Calculated properties

Task: estimate the r2SCAN0 result for monoclinic Al2 As5 Ga2 In1 (#8).
Answer: calculated electronic band gap 2.4 eV